Calculated properties

HoPt4(001) surface (space group Imma, orthorhombic); DFT-r2SCAN; E_vac − E_F 4.68 eV